DFT results

1. (001) Ga$_{10}$PdBa$_2$ surface [I4/mmm], terminated by Ga over 2 Ga and Ga: DFT (r2SCAN) vacuum work function 4.2 eV
2. (111) L21 GaPd$_2$Sc surface, terminated by a half-occupied layer of Ga over Pd: DFT (r2SCAN) out-of-plane displacement of outer gallium atoms (positive away from the slab centre) -0.29 Å
3. (0001) SiAsTe$_3$ surface [R$\bar{3}$], terminated by 3 Te over Si: r2SCAN+rVV10 E$_{cleav}$ 19.4 meV/Å^2, mean of the two principal surface stresses (tension positive) 0.1 N/m
4. AgYSe$_2$ [P2$_1$2$_1$2$_1$], point defect Y$_\text{i}$: r2SCAN with HSE06 band edges (remark: further charges may be stable; From another starting structure this defect rearranged the whole cell, so a lower form exists, its energies are upper limits, and its levels may be wrong) ZPL position for hole capture by a center of charge +2 1.39 eV, Franck–Condon shift for hole capture at charge +2 0.20 eV, peak emission energy E$_{em}$ for hole capture at charge +2 (if radiative) 1.19 eV, spectral width of the emission at T = 300 K (h⁺ capture, initial q = +2) 0.24 eV
5. (110) WTa$_3$ surface [P4/mmm], terminated by TaW over 2 Ta: DFT (r2SCAN) vacuum work function 3.9 eV
6. kyanite (Al2SiO5) [P-1]: r2SCAN with HSE06 band edges (remark: only lower bounds) p-type Fermi-level pinning energy relative to the valence band maximum 1.37 eV, depth of the n-type pinning level below E$_C$ 2.35 eV
7. Nb$_2$MgO$_6$ [Pbcn], point defect O$_\text{i}$: hybrid DFT (HSE06) no-phonon line energy for electron trapping by the defect in charge state +1 3.80 eV, relaxation energy E$_{rel}$ (electron capture, initial charge +1) 1.40 eV, mean energy of the phonons coupled to electron capture by a center of charge +1 81 meV, lower bound on the Huang–Rhys factor S for electron capture in charge state +1 17.4, classical activation energy for non-radiative electron capture by a centre of charge +1 1.02 eV, emission peak energy for radiative electron capture in charge state +1 2.39 eV
8. TbHo3S6 [P21/m], Mg on Ho's site, site 2e at 0.16 0.25 0.58, in the growth that favours it most: r2SCAN with HSE06 band edges (remark: further charges may be stable) defect formation energy of the +1 charge state for E$_F$ at the valence band edge 0.84 eV, defect formation energy of the -1 charge state for E$_F$ at the valence band edge 1.28 eV
9. (110) SmBS$_3$ surface [Pna2$_1$], terminated by B over 2 S, from the bulk band edges: hybrid DFT (HSE06) (remark: 4f levels left out) ionisation energy 7.0 eV
10. Mg$_2$SiO$_4$ [Fd$\bar{3}$m], point defect F$_\text{O}$: hybrid DFT (HSE06) (+1/0) charge transition level above the VBM 5.60 eV, (+1/0) charge transition level below the CBM 1.39 eV, (0/-1) charge transition level above the VBM 5.61 eV, (0/-1) charge transition level below the CBM 1.37 eV
11. Sr$_3$GeO$_5$ [P4/ncc], point defect V$_\text{O}$, 4c position, (x, y, z) = (0.25, 0.25, 0.21): r2SCAN with HSE06 band edges (remark: further charges may be stable) (+2/+1) charge transition level above the VBM 2.91 eV, (+2/+1) charge transition level below the CBM 1.72 eV, (+1/0) charge transition level above the VBM 4.09 eV, (+1/0) charge transition level below the CBM 0.54 eV
12. Sn$_2$Ba$_3$O$_7$ [I4/mmm], point defect Ba$_\text{Sn}$: r2SCAN with HSE06 band edges (remark: further charges may be stable) emission linewidth at 300 K for electron capture by the -1 charge state 0.50 eV
13. BN, carbon interstitial migration, hexagonal, neutral, unpaired electrons: 2: RPA+ on r2SCAN's orbitals (remark: this method missed its lab check) migration barrier in the (0 0 1) plane 0.55 eV
14. (001) MnSrSb$_2$ surface [P4/nmm], terminated by 2 Sb over Sr: r2SCAN+rVV10 vacuum work function 5.2 eV
15. (101) AlAuTa$_2$ surface [I4/mmm], terminated by a half-occupied layer of Au over Ta: DFT (r2SCAN) mean of the two principal surface stresses (tension positive) 2.7 N/m
16. CaAlGa$_3$O$_7$ [C2/c], disordered solid solution: DFT (r2SCAN) volume 13 Å^3/atom